First-principles data

1. WF<sub>6</sub>(g) + 3 H<sub>2</sub>O(g) -> W(s) + 3/2 O<sub>2</sub>(g) + 6 HF(g): rev-vdW-DF2 (remark: this method missed its lab check, putting depositions too far uphill) reaction energy (electronic) 10.03 eV, Δ<sub>r</sub>G at 200 °C, p<sub>i</sub> = 1 bar for every gas 7.52 eV, Δ<sub>r</sub>G at 300 °C, p<sub>i</sub> = 1 bar for every gas 7.04 eV, Δ<sub>r</sub>G at 400 °C, p<sub>i</sub> = 1 bar for every gas 6.55 eV
2. amorphous indium gallium zinc oxide with an atomic ratio of In:Ga:Zn = 3:2:1, O atom (bonded to 3 In and 1 Zn; 3.05 Å from the defect) at interstitial H (charge -1; as H on metal; nearest metals Zn at 1.7 Å, In at 1.8 Å, In at 2.6 Å, In at 3.3 Å and Ga at 3.7 Å): DFT-r2SCAN (remark: such values missed their lab check; a learned potential made the glass; usually not the lowest form at this charge) oxygen-17 quadrupolar coupling C_Q -1.05 MHz, quadrupolar asymmetry parameter η<sub>Q</sub> 0.84
3. titanium monosilicide (space group Pnma), gallium diffusing by the vacancy mechanism, on the Si site, paired with a V_Si, axes b < c < a: DFT-r2SCAN Bader charge on Ga at the saddle point -1.06 e, magnetic moment of Ga at the transition state 0.01 μB, relaxation volume at the saddle point 7.9 Å³, minimum Ga-Si distance at the transition state 2.42 Å, minimum Ga-Ti distance at the transition state 2.58 Å
4. wurtzite GaN (space group P63mc), Ca on Ga's site next to Mn on Ga's site, net spin 4 μB at charge -1 and 5 μB at charge -2: DFT-HSE06 (remark: the pair isn't bound at some charges; such values missed their lab check) relaxation energy in charge state -1, from the equilibrium geometry of charge state -2 0.71 eV, S<sub>HR</sub> in charge state -1, from the geometry of charge state -2 13, effective phonon energy ħΩ in charge state -1, along the -1/-2 configuration coordinate 48 meV, relaxation energy in charge state -2, from the equilibrium geometry of charge state -1 0.76 eV, S<sub>HR</sub> in charge state -2, from the geometry of charge state -1 15, effective phonon energy ħΩ in charge state -2, along the -1/-2 configuration coordinate 45 meV
5. (Zn, Zr)-codoped w-AlN with Zn on 8.33% and Zr on 8.33% of cation sites, film orientation (0001), +2% biaxial strain, single quasi-random Al<sub>40</sub>Zn<sub>4</sub>Zr<sub>4</sub>N<sub>48</sub> supercell, lowest unconstrained path located for switching 48 formula units: DFT (LDA) (remark: not checked against measurements) ferroelectric switching energy barrier 72.5 meV per formula unit
6. low quartz (silica), nitrogen–zirconium complex (N<sub>O</sub>–Zr<sub>Si</sub>), lowest-energy structure taken separately for each charge: DFT-HSE06 (remark: the supercell may bias an open shell's anisotropy; depends on the cell's size; not checked against measurements) change in defect formation energy at -1.5% volumetric strain under hydrostatic deformation, charge state +2, Fermi level at the VBM -7 meV, change in defect formation energy at +1.5% volumetric strain under hydrostatic deformation, charge state +2, Fermi level at the VBM 25 meV, strain-induced shift in formation energy under -2% in-plane biaxial strain on (001), q = +2, E<sub>F</sub> = E<sub>VBM</sub> 106 meV, strain-induced shift in formation energy under +2% in-plane biaxial strain on (001), q = +2, E<sub>F</sub> = E<sub>VBM</sub> -5 meV, change in defect formation energy at -1% strain under uniaxial stress along [100] for charge state +2, most favorable orientation, Fermi level at the VBM -74 meV, change in defect formation energy at +1% strain under uniaxial stress along [100] for charge state +2, most favorable orientation, Fermi level at the VBM -76 meV
7. amorphous InGaZnO<sub>4</sub> generated with a cooling rate of 3 K/ps, O atom (neighbours Ga at 1.83 Å (which has 4 O), Zn at 2.11 Å (5 O), In at 2.24 Å (6 O), In at 2.33 Å (6 O)), defect-free, melt-quenched sample 6, broadened by 1 eV, energy scale aligned to the experimental peak of ZnO: r²SCAN with a full core hole (remark: not checked against measurements; a learned potential made the glass) σ<sub>peak</sub> (O K-edge absorption, 1st of 3 peaks) 1.24 Mb, X-ray absorption cross-section σ at the 2nd of 3 O K-edge peaks 0.96 Mb, O K-edge XANES peak cross-section (peak 3 of 3) 0.31 Mb
8. In<sub>2</sub>O<sub>3</sub> in the amorphous state, O atom (bonded to 4 In; 2.59 Å from the defect) at an O vacancy holding one H (charge +1; as H on metal; the missing O was bonded to 4 In; nearest metals In at 2.3 Å, In at 2.4 Å, In at 2.5 Å, In at 2.5 Å and In at 3.0 Å): LAK on r²SCAN geometries (remark: such values missed their lab check; a learned potential made the glass) oxygen-17 quadrupolar coupling C_Q -3.04 MHz
9. m-phase ZrO<sub>2</sub>(010) film between TiN(001) contacts with 5.5 added oxygen atoms per square nanometer, interstitial F (2.1 Å into the monoclinic ZrO2(010) from the electrode's outer plane; nearest its centre are F at 0.0 Å, Ti at 2.1 Å and Zr at 2.2 Å) in a stack: PBEsol on r²SCAN geometries (remark: atoms' shifts narrowly missed their lab check; one small model of the interface; includes a wider rearrangement of the stack) defect-induced ΔE<sub>B</sub>(O 1s) (initial state, one atom 3.4 Å from the defect center, lower of 2 distinct values there) -0.03 eV, defect-induced O 1s BE shift without final-state effects (one atom 3.4 Å from the defect center, higher signed value of the 2 site types there) 0.03 eV, defect-induced initial-state O 1s CLS of a single atom at 3.5 Å from the centre of the defect 0.24 eV, defect-induced initial-state Ti 2p CLS of a single atom at 3.5 Å from the centre of the defect -0.01 eV
10. monoclinic zirconium dioxide (space group P2<sub>1</sub>/c), lithium atom occupying a zirconium lattice site (Li<sub>Zr</sub>), charge -2, spin 1/2, about C1 symmetry, nucleus: O with 3 Zr at 2.05 to 2.20 Å, 2.72 Å from the atom with the most spin: DD-PBE0 on HSE06 geometries (remark: this charge is never the stable one) Fermi contact hyperfine coupling a<sub>iso</sub> of ¹⁷O -9.74 MHz, anisotropic ¹⁷O hyperfine coupling constant b (A∥ = a + 2b) -7.98 MHz, Voronoi spin population of the atom 0.045 electrons
11. amorphous Al<sub>2</sub>O<sub>3</sub> surface at a coverage of 7.2 OH per nm², surface O atom (bonded to H and 2 Al; donating an H bond to O; 3.4 Å below the adsorbate-free surface's top heavy atom) beside intact adsorbed Ta(NMe2)5, surface concentration Γ = 0.45 nm⁻²: PBEsol ΔSCF on r²SCAN+rVV10 geometries (remark: its lab check passed, but had no case like this; one small patch, and a learned potential made the glass; the surface is metastable, as it has a lower form; partly dissociated, with a bond stretched by over 18%; at best metastable, as a reacted form is lower; a bond of the surface opens) BE(O 1s) relative to E<sub>vac</sub> of the surface prior to adsorption (single-line experimental calibration) 536.76 eV, ΔE<sub>B</sub>(O 1s) relative to the substrate line 0.72 eV
12. reaction Hf(cyclo[C(CH2)CHCHCHCH])(CH3O)(MeCp)(CH3)* → Hf(CH3O)(MeCp)(CH3)* + cyclo[C(CH2)CHCHCHCH]* on Si-terminated HfSi(210) (axes b < c < a): harmonic transition-state theory on optB88-vdW//rev-vdW-DF2 (remark: the same calculation in rev-vdW-DF2 missed its lab check on barriers; an adsorbate's ring lies on the surface, and has nearly left its metal) log10 of the forward rate constant in s⁻¹ at 200 °C 6.8, log10 of the forward rate constant in s⁻¹ at 300 °C 7.8, log10 of the forward rate constant in s⁻¹ at 400 °C 8.5
13. rhombohedral LAO, hafnium–vacancy complex (Hf<sub>Al</sub>–Va<sub>O</sub>), lowest-energy structure taken separately for each charge: DFT-HSE06 (remark: rough, as the host's stress is far from linear; the supercell may bias an open shell's anisotropy; not checked against measurements) CTL (+1/0) referenced to the valence band edge, cell volume changed hydrostatically by -1.5% 5.042 eV, CTL (+1/0) referenced to the valence band edge, cell volume changed hydrostatically by +1.5% 5.037 eV, ε(+1/0) − E<sub>VBM</sub> at +2% biaxial (001) strain 4.905 eV, thermodynamic transition level (+1/0) relative to the valence band maximum, uniaxial stress along [100] giving -1% strain, energetically preferred orientation 4.938 eV, thermodynamic transition level (+1/0) relative to the valence band maximum, uniaxial stress along [100] giving +1% strain, energetically preferred orientation 5.017 eV
14. the product complex of the gas-phase protolysis Ni(Me-amd)2 + HI → Ni(Me-amd)I + HMe-amd, singlet; HMe-amd: N,N'-dimethylacetamidine, Me-amd: N,N'-dimethylacetamidinate: r²SCAN-D4//ωB97X-D3(BJ) (remark: not checked against measurements) relative enthalpy at 298 K (vs. separated reactants) -164.6 kJ mol⁻¹
15. Cu (space group Fm-3m), cleavage through a sheet of Mn on Cu sites in the (100) plane, 3.92 Mn per nm² or 1 per 4 primitive cells of the plane, neutral cell, cut between atomic planes 1.79 Å apart: DFT-r2SCAN maximum atomic moment m<sub>max</sub> at a rigid cleavage opening of 2.2 Å 4.07 μB, largest site magnetic moment with the two halves moved rigidly far apart 4.07 μB
16. the aqueous oxidation of the In-As bond of In(OH)2(H2O)-AsH2 (a cluster model of InAs) by H2O2, 2 further explicit waters, etchant at 1 mol/L, multistep oxidation: ωB97M-V/SMD//B3LYP-D4 (remark: this method missed its lab check; probably too high, as this functional overestimates saddles with a long O-O bond; the metal has fewer neighbors than in many solids, so may react far more easily than its film; the metal may hold too few waters; ωB97M-V's barriers on metals are below measured ones) gas-phase ΔE<sub>el</sub> part of the activation Gibbs energy at 25 °C 140.9 kJ mol⁻¹, continuum solvation contribution to the Gibbs energy of activation at 25 °C -3.3 kJ mol⁻¹, ZPE contribution to ΔG‡ at 25 °C -11.3 kJ mol⁻¹, thermal enthalpy correction to ΔG‡ (excluding ZPE) at 25 °C 4.0 kJ mol⁻¹, -TΔS term in the Gibbs free energy barrier at 25 °C -4.9 kJ mol⁻¹
17. vanadium disilicide (space group P6<sub>2</sub>22), unsupported nanowire of diameter 1.17 nm with its axis along [2-1-10], made, 39 atoms per unit cell, composition V<sub>13</sub>Si<sub>26</sub>, T = 300 K, transport along the wire axis: RPBE on rescaled r²SCAN geometries (remark: not checked against measurements; partly reconstructed from the ideal cut) Sharvin conductance 3.37 G₀, specific ballistic conductance G<sub>b</sub>/A 0.237 ×10¹⁵ S/m², ballistic conductance per area normalized to the bulk value 0.570, fraction of bulk conductivity at the same constant scattering time 0.518, percentage of ballistic conductance carried by majority-spin electrons 44 %
18. Pd_1 on clean NiAl(110): transition-state theory on rev-vdW-DF2 with r²SCAN+rVV10's prefactor (remark: the same calculation in r2SCAN+rVV10 missed its lab check on barriers) rate constant k<sub>hop</sub>(25 °C) per path, easiest direction 3.7e+06 s⁻¹, rate constant k<sub>hop</sub>(100 °C) per path, easiest direction 5.3e+07 s⁻¹, rate constant k<sub>hop</sub>(250 °C) per path, easiest direction 1.1e+09 s⁻¹, rate constant k<sub>hop</sub>(400 °C) per path, easiest direction 6e+09 s⁻¹
19. gaseous B(OH2), name: aquaboron: binary-encounter-Bethe (BEB) theory on G0W0 levels//ωB97X-D3(BJ) (remark: not checked against measurements) total electron impact ionisation cross-section at 50 eV 5.46 Å², total electron impact ionisation cross-section at 70 eV 5.54 Å², total electron impact ionisation cross-section at 100 eV 5.24 Å², total electron impact ionisation cross-section at 200 eV 4.06 Å², total electron impact ionisation cross-section at 500 eV 2.36 Å², total electron impact ionisation cross-section at 1000 eV 1.43 Å²
20. amorphous indium gallium zinc oxide with an atomic ratio of In:Ga:Zn = 1:3:6, O atom (neighbours Ga at 1.82 Å (which has 3 O), Zn at 2.06 Å (5 O), In at 2.10 Å (5 O); 3.1 Å from the defect) at an O vacancy holding one H (charge 0; as H on metal; the missing O was bonded to 1 In, 2 Ga and 1 Zn; nearest metals Zn at 1.7 Å, Ga at 1.9 Å, Ga at 2.3 Å, In at 2.7 Å and Ga at 3.2 Å): LAK on r²SCAN geometries (remark: not checked against measurements; a learned potential made the glass; it may ionize in a larger cell; this form is never the stable one in HSE06) ¹⁷O isotropic hyperfine coupling constant -70.8 MHz, ¹⁷O hyperfine coupling A<sub>xx</sub> (smallest-magnitude principal value) -60.9 MHz, principal ¹⁷O HFCC (middle in magnitude) -61.2 MHz, ¹⁷O HFC tensor principal value of greatest magnitude -90.3 MHz
21. the aqueous cleavage of the Si-Cl bond of Si(SiH3)3-Cl (a cluster model of silicon after a halogen's etch) by HF2⁻, no further explicit waters, etchant at 1 mol/L, associative path: PBE0-D3(BJ)/SMD//B3LYP-D4 (remark: this method missed its lab check; the change with temperature is unreliable; rough, as its top isn't a saddle; with so few waters the barrier may be far off) common logarithm of the transition-state theory (TST) rate per bond per second in 1 molar etchant at 80 °C 7.1
22. interstitially incorporated H close to where the SiO<sub>2</sub> film meets the 4H-SiC(11-20) substrate, 4.3 Å into the amorphous SiO2 from interface 1, bonded to 1 O at charge +1, bonded to 1 Si at charge -1, Fermi level at the VBM of 4H-SiC, against H2 molecules: DFT-HSE06 (remark: one site in one model; its rebonding leaves an atom further out short of a bond; the H stays a proton, with its electrons on the stack's own atoms; not checked against measurements) formation energy for a defect charge of 0 1.80 eV
23. bare (111) facet of bixbyite-structured Y<sub>2</sub>O<sub>3</sub>, ligand transfer O* + SO2Cl2 → O-SO2Cl* + Cl*, which hands Cl to a top Y atom (originally bonded to 5 O), simulation cell with a 1.94 nm² cross-section parallel to the surface: ωB97M-V//r²SCAN+rVV10 (remark: not checked against measurements; the ligand ends on another atom) reaction energy from the separated reactants to the product, at the best site found -4.71 eV
24. aqueous species VF<sub>5</sub>(H<sub>2</sub>O)⁻, octahedral, one unpaired electron: B3LYP-D4/C-PCM with no outer waters highest ν<sub>harm</sub> 3817 cm^-1